DFT results

Crystal & Symmetry & System & Functional & Remark & Result \\
\hline
reaction Mo(PhMe)2(g) + 7 chd(g) → Mo(s) + 28/3 C6H6(g) + 8 H2(g) & - & chd: 1,3-cyclohexadiene & r2SCAN+rVV10//rev-vdW-DF2 & this method missed its lab check, putting depositions too far uphill & electronic energy of reaction -1.02 eV; Gibbs reaction energy at 200 °C, all gases at 1 bar each -7.91 eV; Gibbs reaction energy at 300 °C, all gases at 1 bar each -9.01 eV; Gibbs reaction energy at 400 °C, all gases at 1 bar each -10.14 eV \\
RuAl & Pm-3m & Ru on Al's site paired with one Al vacancy & RPBE + transition-state theory with r2SCAN vibrations & the same calculation in r2SCAN missed its lab check on diffusion in compounds; its lowest form is Ru vacancy plus 2 × Ru on Al's site; uses lower magnetic states in which it wasn't relaxed & base-10 logarithm of the defect diffusivity in cm²/s at 300 °C -24.7 \\
β-Si3N4 (0001) with surface densities of 6.0 nm⁻² for NH2 and 6.0 nm⁻² for NH & - & N atom (in C2H11AlHfN3; bonded to 2 H and Hf; accepting an H bond from N) of the adsorbed product of the step Hf-N-H* + AlMe3 → Hf-N-AlMe2* + CH4 (earlier: HfCl4 binds at N-H and loses Cl as HCl, then NH3 replaces the grafted group's Cl with NH2, releasing HCl (three times)), surface coverage 0.67 nm⁻² & r2SCAN on r2SCAN+rVV10 geometries & the product may have lower forms & net Bader charge of the nitrogen atom in the ground state -1.37 e; Bader charge on core-ionised N, counting the hole's positive charge -1.25 e; gain in QTAIM electron population of the adsorbate due to the core hole (exaggerates the charge transfer) 0.19 \\
the gas-phase ligand exchange InF3 + Al(CH3)3 → In(CH3)F2 + Al(CH3)2F & - & - & ωB97M-V//ωB97X-D3(BJ) & not checked against measurements & enthalpy change of the reaction at 298 K -168.1 kJ/mol; ΔGr at 1 bar and 100 °C -175.3 kJ/mol; ΔGr at 1 bar and 200 °C -177.1 kJ/mol; ΔGr at 1 bar and 300 °C -178.8 kJ/mol; ΔGr at 1 bar and 400 °C -180.4 kJ/mol \\
Ru(0001), with a full layer of H in fcc hollows & - & C atom (in C2H2F3O2; bonded to H, 2 O and C) of reacted CF3COOH (turned into C2H2F3O2 (with H from the slab, on Ru)), coverage 0.99 per nm² & r2SCAN on r2SCAN+rVV10 geometries & other products may be lower & net Bader charge of the carbon atom in the ground state 1.12 e; Bader charge on core-ionised C, counting the hole's positive charge 0.00 e; gain in QTAIM electron population of the adsorbate due to the core hole (exaggerates the charge transfer) 0.43 \\
reaction Ti(N(CH3)2)2* + H* → Ti(N(CH3)2)* + HN(CH3)2* on Si-terminated C54-TiSi2(111) & - & - & optB88-vdW//rev-vdW-DF2 & the same calculation in rev-vdW-DF2 missed its lab check; the saddle is only one stage's, and another may be higher; DFT didn't follow the whole path & energy barrier measured from the isolated adsorbed reactants 1.09 eV \\
Cu diffusion in bulk fcc Al & - & - & DFT (PBEsol) & the same calculation in r2SCAN missed its lab check & migration energy of the Cu–vacancy pair on Al sites 0.59 eV \\
gas-phase reaction Zr(OMe)3(OSiMe3) → Zr(OMe)3 + OSiMe3 & - & - & CCSD(T)//PBE0-D3(BJ) & not checked against measurements & bond strength as the dissociation enthalpy at T = 298 K 555.5 kJ/mol \\